{"compound": "hexagonal La3TiO6", "space_group": "P-62m", "method": "r²SCAN", "mean atomic volume [Å3/atom]": 20.2}